First-principles data

crystal; case; method; remark; result
monoclinic P21/c ZrO₂ with 9.38% cation-site Mg doping and 4.69% of O sites vacant for charge compensation; zero stress, one Zr₂₉Mg₃O₆₁ special quasirandom structure (SQS); LDA; -; "tr(ε^S)/3 (static, relative) 18.2; lowest principal low-frequency permittivity at constant strain, electronic plus ionic 16.1; middle eigenvalue of the static dielectric tensor at fixed strain 18.4; maximum principal value of the clamped static dielectric tensor (constant strain) 20.2"
anatase TiO2 with 1 Pb for Ti and 2 interstitial H in 8 formula units; lowest arrangement found, stress-free, space group P2, the ideal anatase cell's axes a ≤ b, single domain at 0 K and fixed strain; LDA; the same calculation in r2SCAN+rVV10 missed its lab check; "mean static relative permittivity 31.9; static dielectric constant along a 34.7; static relative permittivity along the b axis 34.7; static relative permittivity along the c axis 26.2"
tetragonal La:ZrO₂ (space group P42/nmc) with 6.25% La on the cation sublattice, 1.56% compensating vacancies on the O sublattice and sequential dopant filling of adjacent cation layers perpendicular to the polar phase's c axis; no applied stress or strain, modeled with a Zr₃₀La₂O₆₃ cell; r2SCAN; the same calculation in r2SCAN+rVV10 missed its lab check; "tr(ε^S)/3 (static, relative) 48.7; lowest principal low-frequency permittivity at constant strain, electronic plus ionic 21.4; middle eigenvalue of the static dielectric tensor at fixed strain 58.2; maximum principal value of the clamped static dielectric tensor (constant strain) 66.5"
MgO in the rock-salt structure with Be occupying 4 of the 16 Mg sites in the cell; one quasi-random cell, (111) film at -2% biaxial strain, space group P1, pseudocubic axes a ≤ b ≤ c, single domain at 0 K and fixed strain; PBEsol; "the same calculation in r2SCAN+rVV10 missed its lab check; for one orientation of the dopants; r2SCAN+rVV10 misses the rise in permittivity seen in real (Be,Mg)O films"; "mean static relative permittivity 10.2; static εr perpendicular to the film surface 10.7; static dielectric constant along a 10.3; static relative permittivity along the b axis 9.54; static relative permittivity along the c axis 10.7"
defective monoclinic HfO₂ (P21/c) containing non-charge-compensated O vacancies, 3.12% of O sites; no applied stress or strain, modeled with a Hf₃₂O₆₂ cell; r2SCAN; not checked against measurements; "tr(ε^S)/3 (static, relative) 17.9; tr(ε∞)/3 4.97; lowest principal low-frequency permittivity at constant strain, electronic plus ionic 14.7; middle eigenvalue of the static dielectric tensor at fixed strain 18.5; maximum principal value of the clamped static dielectric tensor (constant strain) 20.3"
tetragonal (P42/nmc) Hf0.5Zr0.5O2 with Ti on 6.25% of the cation sites; clamped to the polar phase's (111) plane at -2% biaxial strain, in its own lowest orientation, one quasi-random Hf15Zr15Ti2O64 cell; LDA; "the same calculation in r2SCAN+rVV10 missed its lab check; the tetragonal cell is distorted, and is tetragonal only on average"; "tr(ε^S)/3 (static, relative) 27.1; static relative permittivity perpendicular to the film plane, strain held fixed, 4-fold axis inclined about 55° to the normal 26.4; lowest principal low-frequency permittivity at constant strain, electronic plus ionic 18.9; middle eigenvalue of the static dielectric tensor at fixed strain 27.8; maximum principal value of the clamped static dielectric tensor (constant strain) 34.5"
anatase TiO2 with 1 La for Ti and 1 Ta for Ti in 16 formula units; lowest arrangement found, stress-free, space group C2, the ideal anatase cell's axes a ≤ b, single domain at 0 K and fixed strain; PBEsol; "the same calculation in r2SCAN+rVV10 missed its lab check; the cell is polar, so this may be a frozen ferroelectric's response"; "mean static relative permittivity 36.8; static dielectric constant along a 43.5; static relative permittivity along the b axis 43.5; static relative permittivity along the c axis 23.4"
rutile-phase TiO₂ doped substitutionally with 2 In in place of Ti and interstitially with 2 H per 8 formula units; lowest arrangement found, stress-free, space group Ima2, the ideal rutile cell's axes a ≤ b, single domain at 0 K and fixed strain; r2SCAN+rVV10 with PBEsol's Born charges and ε∞; "this method missed its lab check; undoped rutile TiO2 comes out much too soft"; "mean static relative permittivity 41.7; static dielectric constant along a 41.6; static relative permittivity along the b axis 41.6; static relative permittivity along the c axis 42.1"
Hf₀.₅Zr₀.₅O₂ in the tetragonal P42/nmc structure with Fe replacing 6.25% of the cations, charge-balanced by vacancies on 1.56% of the O sites; zero stress, one Hf₁₅Zr₁₅Fe₂O₆₃ special quasirandom structure (SQS); r2SCAN+rVV10; "this method missed its lab check; the cell is held, and may deform if free; linear only in small fields; functionals disagree widely"; "tr(ε^S)/3 (static, relative) 46.7; lowest principal low-frequency permittivity at constant strain, electronic plus ionic 19.8; middle eigenvalue of the static dielectric tensor at fixed strain 51.9; maximum principal value of the clamped static dielectric tensor (constant strain) 68.5"
tetragonal (P42/nmc) HfO₂ doped with 6.25 at.% Si (cation basis); on a (111) polar-phase template at +1% epitaxial strain, in its own energetically favored orientation, one Hf₃₀Si₂O₆₄ quasirandom configuration; r2SCAN+rVV10; "this method missed its lab check; the tetragonal cell is distorted, and is tetragonal only on average"; "tr(ε^S)/3 (static, relative) 33.2; static relative permittivity perpendicular to the film plane, strain held fixed, 4-fold axis inclined about 55° to the normal 44.4; lowest principal low-frequency permittivity at constant strain, electronic plus ionic 20.3; middle eigenvalue of the static dielectric tensor at fixed strain 30.9; maximum principal value of the clamped static dielectric tensor (constant strain) 48.4"
Hf₀.₅Zr₀.₅O₂ in the tetragonal P42/nmc structure with Lu replacing 6.25% of the cations, charge-balanced by vacancies on 1.56% of the O sites; on a (111) polar-phase template at +2% epitaxial strain, in its own energetically favored orientation, one Hf₁₅Zr₁₅Lu₂O₆₃ quasirandom configuration; r2SCAN+rVV10; "this method missed its lab check; the tetragonal cell is distorted, and is tetragonal only on average"; "tr(ε^S)/3 (static, relative) 37.6; static relative permittivity perpendicular to the film plane, strain held fixed, 4-fold axis inclined about 55° to the normal 25.1; lowest principal low-frequency permittivity at constant strain, electronic plus ionic 20.4; middle eigenvalue of the static dielectric tensor at fixed strain 29.7; maximum principal value of the clamped static dielectric tensor (constant strain) 62.8"
rutile TiO₂ supercell of 8 formula units containing 1 oxygen vacancy and 2 N substituting for O; lowest-energy configuration found, relaxed at zero stress, space group Imm2, ideal rutile axes a ≤ b, single domain, clamped, 0 K; LDA; "the same calculation in r2SCAN+rVV10 missed its lab check; undoped rutile TiO2 comes out much too soft"; "mean static relative permittivity 65.2; static dielectric constant along a 55.7; static relative permittivity along the b axis 55.7; static relative permittivity along the c axis 84.1"
Sn-doped, O-deficient polar orthorhombic Pca2_1 HfO₂ with Sn on 3.12% of cation sites and uncompensated vacancies on 3.12% of O sites; zero stress, one Hf₃₁SnO₆₂ special quasirandom structure (SQS); PBEsol; not checked against measurements; "tr(ε^S)/3 (static, relative) 23.0; tr(ε∞)/3 5.47; static k value along the long a-axis at fixed strain 20.6; static dielectric constant along b at fixed strain 24.4; static dielectric constant parallel to the polarization axis c at constant strain 24.0"
monoclinic ZrO₂, space group P21/c, with Ti substituted on 12.5% of the cation sublattice; on a (111) polar-phase template at -2% epitaxial strain, in its own energetically favored orientation, one Zr₂₈Ti₄O₆₄ quasirandom configuration; r2SCAN; "not checked against measurements; the monoclinic phase is strongly distorted"; "tr(ε^S)/3 (static, relative) 26.9; clamped out-of-plane static permittivity, long axis ≈55° and twofold axis ≈55° from the film normal, normal within its acute angle 25.7; tr(ε∞)/3 5.03; lowest principal low-frequency permittivity at constant strain, electronic plus ionic 17.8; middle eigenvalue of the static dielectric tensor at fixed strain 28.1; maximum principal value of the clamped static dielectric tensor (constant strain) 34.9"
polar orthorhombic (Pca21) ZrO2 with Si on 3.12% of the cation sites; stress-free, one quasi-random Zr31SiO64 cell; LDA; -; "tr(ε^S)/3 (static, relative) 25.6; static k value along the long a-axis at fixed strain 21.4; static dielectric constant along b at fixed strain 28.1; static dielectric constant parallel to the polarization axis c at constant strain 27.4"
monoclinic P21/c Hf₀.₅Zr₀.₅O₂ with 6.25% cation-site Ba doping and 3.12% of O sites vacant for charge compensation; on a (111) polar-phase template at -2% epitaxial strain, in its own energetically favored orientation, one Hf₁₅Zr₁₅Ba₂O₆₂ quasirandom configuration; r2SCAN; not checked against measurements; "tr(ε^S)/3 (static, relative) 20.5; clamped out-of-plane static permittivity, long axis ≈55° and twofold axis ≈55° from the film normal, normal within its acute angle 20.4; tr(ε∞)/3 4.65; lowest principal low-frequency permittivity at constant strain, electronic plus ionic 16.0; middle eigenvalue of the static dielectric tensor at fixed strain 21.3; maximum principal value of the clamped static dielectric tensor (constant strain) 24.2"